| Formula | Space group | Case | Functional | Remark | Result |
|---|---|---|---|---|---|
| BaAgAuGeSe4 | C2 | - | r2SCAN+rVV10 | - | mean on-site interatomic force constant (IFC) for Ag 60 N/m; mean on-site interatomic force constant (IFC) for Ba 50 N/m; mean on-site interatomic force constant (IFC) for Au 98 N/m; mean on-site interatomic force constant (IFC) for Ge 211 N/m; mean on-site interatomic force constant (IFC) for Se 114 N/m |
| Ba3Se2S | C2/c | - | r2SCAN+rVV10 and r2SCAN | - | hole Fröhlich parameter αh 2.86; binding energy of the hole polaron 74 meV; polaronic hole mass 1.4 m_e; average ħω_LO 25 meV |
| ScCoAl5 | P4/mmm | - | r2SCAN | - | one-dimensional r.m.s. amplitude of vibration of scandium atoms at 0 K 0.041 Å; one-dimensional r.m.s. amplitude of vibration of cobalt atoms at 0 K 0.038 Å; one-dimensional r.m.s. amplitude of vibration of aluminum atoms at 0 K 0.051 Å |
| BaFe2(PO4)2 | P1 | - | r2SCAN+U | - | mean vibrational wavenumber of the Ba sublattice 83 1/cm; mean vibrational wavenumber of the Fe sublattice 199 1/cm; mean vibrational wavenumber of the P sublattice 636 1/cm; mean vibrational wavenumber of the O sublattice 497 1/cm |
| Nb2S9 | P-1 | holes | HSE06 with spin–orbit coupling | - | Seebeck coefficient S at T = 600 K and doping concentration 1e+18 cm⁻³ 686 μV/K; Seebeck coefficient S at T = 600 K and doping concentration 1e+19 cm⁻³ 488 μV/K; Seebeck coefficient S at T = 600 K and doping concentration 1e+20 cm⁻³ 289 μV/K; Seebeck coefficient S at T = 600 K and doping concentration 1e+21 cm⁻³ 86 μV/K |
| Ru2CrGe | Fm-3m | - | HSE06 | - | electronic dielectric constant 27.4; refractive index n 5.23; refractive index anisotropy (Δn) 0.000; electronic zero-frequency reflectivity R(0) 0.461; electronic contribution to the polarizability 11.4 Å³ per formula unit |
| Hg3CdTe4 | Pmn2_1 | conduction electrons | r2SCAN with spin–orbit coupling | The undoped crystal's own electrons and holes change the coefficient by 10 μV/K or more up to 10¹⁸ per cm³ at 300 K, up to 10¹⁸ at 600 K and up to 10¹⁹ at 900 K, and the second set's often at heavier doping and lower temperature too. Those values hang on the gap, and on giving electrons and holes the same relaxation time. r2SCAN can close a real gap | Seebeck coefficient S at T = 300 K and doping concentration 1e+18 cm⁻³ -89 μV/K; Seebeck coefficient S at T = 300 K and doping concentration 1e+19 cm⁻³ -43 μV/K |
| VSn2 | Fddd | - | r2SCAN | without LO-TO splitting | top zone-centre optical mode 270 1/cm |